Calculations on rhombohedral CdSb2Te4 (space group R-3m) with DFT-HSE06 yield a calculated E_g (direct) of 0.58 eV.
With r²SCAN+U, we obtain for orthorhombic FePt3O6 (space group Cmmm) a magnetic moment of 0.00 Bohr magnetons per atom.
Experimentally, HfSiO4 (I41/a) has a density of 7.76 g/cm³ (scheelite type). Calculations on reidite-type HfSiO4 with DFT-r2SCAN yield a calculated density of 7.71 g/cc, a decomposition energy ΔE_d (compound minus competing phases) of 71 meV per atom and a cohesive energy of 7.11 eV atom⁻¹.
Calculations on Nd2GeSe (space group P4/mmm) with r²SCAN+rVV10 (remark: 4f moments left out) yield a magnetic moment of 0.00 Bohr magnetons per atom.
Calculations on orthorhombic ZrSnO4 (space group Pmmm) with DFT-r2SCAN yield an E_form of -2.77 eV atom⁻¹.
Calculations on HgCd4Te5 (space group R3m) with r²SCAN+rVV10 yield a calculated density of 6.18 g/cc, a decomposition energy ΔE_d (compound minus competing phases) of 2 meV per atom and a cohesive energy of 2.30 eV atom⁻¹.
Calculations on orthorhombic Cs3TlTe3 (space group Cmce) (temperature: 300) with Boltzmann equation in PET-MAD, on a structure that the potential relaxed and DFT didn't yield an average lattice thermal conductivity at room temperature from the Boltzmann transport equation with a machine-learned potential of 0.25 W/m·K, a MLIP-BTE lattice thermal conductivity κ_L in the best-conducting direction at room temperature of 0.26 W/m·K, a lattice thermal conductivity along the least conductive direction at room temperature (BTE, machine-learned potential) of 0.24 W/m·K, a κ_L anisotropy (max/min) at room temperature from the phonon BTE with an ML potential of 1.10, an isotropic average of κ_l at room temperature in the absence of isotopic disorder (MLFF-based Boltzmann transport calculation) of 0.25 W/m·K and a mean relative phonon linewidth at room temperature (BTE, machine-learning potential) of 5.70 %.
Calculations on tetragonal Nb2Ni (space group P4_2/mnm) with DFT-r2SCAN yield a magnetic moment of 0.12 Bohr magnetons per atom.
With r²SCAN's bands fitted to HSE06's (with spin-orbit coupling), we obtain for monoclinic Rb2GaAlSn4 (space group P2_1) (temperature: 900, bands: hse06, carriers: electrons, doping: 19) an energy gap E_g of the band structure used, at the HSE06+SOC level of 0.78 eV.
Calculations on monoclinic NaMg2BiSe (space group P2_1/c) with r²SCAN+rVV10 yield a bulk modulus B_0 of 28 GPa.
Calculations on monoclinic Ga3BN2 (space group P2_1/c) with DFT-HSE06 yield a calculated VBM–CBM gap of 0.00 eV.
With DFT-HSE06, we obtain for MnSi4P5 (space group P1) a calculated VBM–CBM gap of 1.03 eV.
Calculations on hexagonal Cu3Ge (space group P6_3/mmc) with DFT-r2SCAN yield an E_form of 0.02 eV atom⁻¹.
With r²SCAN+rVV10, we obtain for rhombohedral Li3Zr4Pt4In3Sn (space group R3m) a shear modulus of 72 GPa and a Young's modulus of elasticity of 183 GPa.
Calculations on hexagonal TlSbPo2 (space group P6_3/mmc) with r²SCAN+rVV10 yield a shear modulus of 16 GPa and a Young's modulus of elasticity of 41 GPa.
With DFT-r2SCAN, we obtain for orthorhombic FeNi3B2 (space group Fmm2) a volume of 8.7 Å3/atom.
With DFT-PBEsol, we obtain for rhombohedral CuSbTeSe (space group R3m) a calculated density of 6.28 g/cc and a decomposition energy ΔE_d (compound minus competing phases) of 61 meV per atom.
With DFT-r2SCAN, we obtain for Hf6N5 (space group C2/m) a calculated VBM–CBM gap of 0.00 eV.
Calculations on NbS2 (space group C2/m) with r²SCAN+rVV10 yield a plasma frequency for light polarized along a of 1.67 eV, an unscreened plasma frequency along b of 4.18 eV, a plasma energy along the c direction of 1.85 eV and a ħω_p (largest principal component) of 4.18 eV.
With DFT-r2SCAN, we obtain for orthorhombic ScPd2Si (space group Cmcm) a volume of 15.9 Å3/atom.
With r²SCAN+U, we obtain for TiNbO4 (space group Pc) a largest atomic magnetic moment of 0.65 μ_B, a J_s of 0.00 T and a magnetic energy difference ΔE = E_other − E_FM (lowest-energy other order) of -4.7 meV per magnetic atom.
With Boltzmann equation in r²SCAN+rVV10, we obtain for Al2CO (space group I-42d) (temperature: 300, grain: 20) a lattice thermal conductivity (κ_xx + κ_yy + κ_zz)/3 at room temperature (r2SCAN, BTE) of 45.62 W/m·K, a worst-direction phonon thermal conductivity k_ph at room temperature (Boltzmann transport, r2SCAN) of 42.93 W/m·K, a max-to-min anisotropy ratio of the phonon thermal conductivity at room temperature from r²SCAN BTE calculations of 1.19, a mean fractional phonon linewidth at room temperature from r²SCAN Boltzmann transport calculations of 0.60 %, a fraction of the phonon thermal conductivity carried by interband tunneling at room temperature (r2SCAN BTE) of 1.64 % and an average lattice thermal conductivity at room temperature for a grain size of 20 nm (r2SCAN+rVV10) of 15.3 W/m·K.
With r²SCAN+rVV10, we obtain for trigonal Ag2GeCl6 (space group P-31m) a bulk modulus B_0 of 51 GPa.
With r²SCAN+rVV10, we obtain for a rhombohedral YScO3(10-11) slab (space group R-3) a surface energy σ of 1.67 J/m^2.